Calculated properties

Task: estimate the DFT (PBEsol) result for a single Mo self-diffusion hop by the vacancy mechanism in trimolybdenum silicide (Mo3Si) in Pm-3n (2.44 Å jump with fractional vector 0, 0, 0.5) (remark: not checked against measurements).
Answer: activation barrier for the jump 1.37 eV

Task: estimate the DFT (PBEsol) result for a single Ir self-diffusion hop by the vacancy mechanism in IrAl in Pm-3m (2.99 Å jump with fractional vector 1, 0, 0) (remark: not checked against measurements).
Answer: activation barrier for the jump 4.89 eV

Task: estimate the DFT (r2SCAN) result for the impurity-diffusion jump of one rhodium atom into a neighboring silver vacancy in silver (Ag) in Fm-3m (2.9 Å jump with fractional vector 0, 0.5, 0.5) (remark: not checked against measurements).
Answer: activation barrier for the jump 1.10 eV

Q: What does DFT (PBEsol) give for the impurity-diffusion jump of one zinc atom into a neighboring iridium vacancy in iridium (Ir) in Fm-3m (2.72 Å jump with fractional vector 0, 0.5, 0.5) (remark: not checked against measurements)?
A: The activation barrier for the jump is 0.58 eV.

Task: estimate the DFT (r2SCAN) result for the impurity-diffusion jump of one zirconium atom into a neighboring ruthenium vacancy in ruthenium (Ru) in P6_3/mmc (2.7 Å jump with fractional vector 1, 1, 0) (remark: not checked against measurements).
Answer: activation barrier for the jump 0.90 eV

Q: What does DFT (r2SCAN) give for a single Hf self-diffusion hop by the vacancy mechanism in HfAl in Cmcm (3.25 Å jump with fractional vector 1, 0, 0) (remark: not checked against measurements)?
A: The activation barrier for the jump is 2.62 eV.

Task: estimate the DFT (PBEsol) result for the jump of one solute Cr atom into a neighboring Cu vacancy in Cu in Fm-3m (2.53 Å jump with fractional vector 0, 0.5, 0.5) (remark: not checked against measurements).
Answer: activation barrier for the jump 0.66 eV

Task: estimate the DFT (r2SCAN) result for the impurity-diffusion jump of one silicon atom into a neighboring tantalum vacancy in tantalum (Ta) in Im-3m (2.86 Å jump with fractional vector 0.5, 0.5, 0.5) (remark: not checked against measurements).
Answer: activation barrier for the jump 0.56 eV

Q: What does DFT (PBEsol) give for the impurity-diffusion jump of one iridium atom into a neighboring molybdenum vacancy in molybdenum (Mo) in Im-3m (2.73 Å jump with fractional vector 0.5, 0.5, 0.5) (remark: not checked against measurements)?
A: The activation barrier for the jump is 1.04 eV.

Q: What does DFT (r2SCAN) give for the jump of one solute Pt atom into a neighboring Nb vacancy in Nb in Im-3m (2.86 Å jump with fractional vector 0.5, 0.5, 0.5) (remark: not checked against measurements)?
A: The activation barrier for the jump is 1.43 eV.

Q: What does DFT (r2SCAN) give for a single Rh self-diffusion hop by the vacancy mechanism in Rh2Si in Pnma (2.8 Å jump with fractional vector -0.37, 0, 0.27, from the 4c Rh site whose nearest neighbor is Si at 2.47 Å to the 4c Rh site whose nearest neighbor is Si at 2.39 Å) (remark: not checked against measurements)?
A: The activation barrier for the jump is 1.33 eV and the reverse migration barrier is 1.37 eV.

Task: estimate the DFT (PBEsol) result for the impurity-diffusion jump of one gallium atom into a neighboring tungsten vacancy in tungsten (W) in Im-3m (2.74 Å jump with fractional vector 0.5, 0.5, 0.5) (remark: not checked against measurements).
Answer: activation barrier for the jump 0.25 eV

Task: estimate the DFT (r2SCAN) result for the impurity-diffusion jump of one ruthenium atom into a neighboring aluminum vacancy in aluminum (Al) in Fm-3m (2.83 Å jump with fractional vector 0, 0.5, 0.5) (remark: not checked against measurements).
Answer: activation barrier for the jump 1.93 eV

Q: What does RPBE give for a single Mo self-diffusion hop by the vacancy mechanism in pentamolybdenum trisilicide (Mo5Si3) in I4/mcm (2.45 Å jump with fractional vector 0, 0, -0.5, from the 4b Mo site to an equivalent one) (remark: not checked against measurements)?
A: The activation barrier for the jump is 1.94 eV.

Task: estimate the DFT (PBEsol) result for a single Ni self-diffusion hop by the vacancy mechanism in trinickel silicide (Ni3Si) in Pm-3m (2.45 Å jump with fractional vector 0.5, 0, 0.5) (remark: not checked against measurements; not relaxed in its magnetic state).
Answer: activation barrier for the jump 1.15 eV

Q: What does RPBE give for a single Al self-diffusion hop by the vacancy mechanism in CuAl in C2/m (2.87 Å jump with fractional vector 0.16, -0.5, -0.04, from the 2d Al site to the 4i Al site whose nearest neighbor is Cu at 2.43 Å, cell with β = 125°) (remark: not checked against measurements)?
A: The activation barrier for the jump is 0.27 eV and the reverse migration barrier is 0.65 eV.

Q: What does RPBE give for the jump of one solute Re atom into a neighboring Rh vacancy in Rh in Fm-3m (2.69 Å jump with fractional vector 0, 0.5, 0.5) (remark: not checked against measurements; not relaxed in its magnetic state)?
A: The activation barrier for the jump is 2.54 eV.

Q: What does RPBE give for a single Si self-diffusion hop by the vacancy mechanism in tantalum disilicide (TaSi2) in P6_222 (2.55 Å jump with fractional vector 0.32, 0.16, 0.33) (remark: not checked against measurements)?
A: The activation barrier for the jump is 0.80 eV.

Q: What does DFT (r2SCAN) give for a single Sc self-diffusion hop by the vacancy mechanism in scandium monosilicide (ScSi) in Cmcm (3.31 Å jump with fractional vector 0, 0.28, -0.5) (remark: not checked against measurements)?
A: The activation barrier for the jump is 2.91 eV.

Q: What does RPBE give for the impurity-diffusion jump of one hafnium atom into a neighboring gold vacancy in gold (Au) in Fm-3m (2.92 Å jump with fractional vector 0, 0.5, 0.5) (remark: not checked against measurements; may depend on the cell's size)?
A: The activation barrier for the jump is 1.08 eV.

Task: estimate the DFT (PBEsol) result for a single Al self-diffusion hop by the vacancy mechanism in Al8Mo3 in C2/m (2.65 Å jump with fractional vector -0.04, -0.5, 0.18, from the 4i Al site whose nearest neighbor is Al at 2.65 Å to an equivalent one, cell with β = 101°) (remark: not checked against measurements).
Answer: activation barrier for the jump 0.53 eV

Task: estimate the DFT (PBEsol) result for the exchange of a host V atom with a neighboring V vacancy in vanadium disilicide (VSi2) in P6_222 (3.09 Å jump with fractional vector 0.5, 0, -0.33) (remark: not checked against measurements; not relaxed in its magnetic state).
Answer: activation barrier for the jump 4.88 eV

Task: estimate the RPBE result for a single Si self-diffusion hop by the vacancy mechanism in rhodium silicide (RhSi) in Pnma (3.09 Å jump with fractional vector 0, -1, 0) (remark: not checked against measurements; the jump passes through an intermediate minimum).
Answer: activation barrier for the jump 0.85 eV

Task: estimate the DFT (PBEsol) result for a single Si self-diffusion hop by the vacancy mechanism in platinum silicide (PtSi) in Pnma (3.56 Å jump with fractional vector 0.14, -0.5, -0.5) (remark: not checked against measurements; the crystal distorts easily, so it may depend on the cell).
Answer: activation barrier for the jump 1.54 eV